DFT results

When an ultrathin sheet of Pt4S4TeSe3 is calculated with PBEsol (remark: doubtful: the cell and its end members may not have kept one structure), the energy of mixing from PtSSe and PtSTe as such sheets is -0.002 meV/atom.